DFT results

Crystal, Space group, System, Method, Remark, Average DOS within approximately ±0.2 eV of the Fermi level [states/eV per atom]
Al2NiSr(11-20) surface, "R3m, #160", t_film = 4.2 Å, hybrid DFT (HSE06), doubtful, 0.655